Computed values

r2SCAN+rVV10 gives the rubidium aluminum bromide RbAlBr4 in #62 a net spin moment of 0.00 μB per atom.